DFT results

PET-OMat-S (machine-learned potential) run on ZrNbCN (P4/mmm), (001) biaxial strain, ε_∥ = +3.6%, ε_⊥ = 0 (remark: without LO-TO splitting) finished: ω_max(Γ) = 554 1/cm
DFT-r2SCAN run on ordered Ga0.5Al0.5As0.5Sb0.5 (P3m1) (remark: without LO-TO splitting) finished: ω_max(Γ) = 359 1/cm
SevenNet-l3i5 (machine-learned potential) run on Mg2MnZnO4 (P4mm) (remark: not the ground state; without LO-TO splitting) finished: ω_max(Γ) = 502 1/cm
MACE-MPA-0 (machine-learned potential) run on ordered Hf0.5Ti1.5VN3 (Pmm2) (remark: without LO-TO splitting) finished: ω_max(Γ) = 605 1/cm